Simulation summary

[r2SCAN] trigonal Ga6Ni5 (P-3m1): shear modulus = 57 GPa, modulus of elasticity = 151 GPa
[r2SCAN] monoclinic LaCO (C2/m): shear modulus = 27 GPa, modulus of elasticity = 73 GPa
[r2SCAN] NiPt3Si4 (P21/m): shear modulus = 84 GPa, modulus of elasticity = 220 GPa
[r2SCAN+rVV10] tetragonal Al2HfGe (I4/mmm): shear modulus = 75 GPa, modulus of elasticity = 187 GPa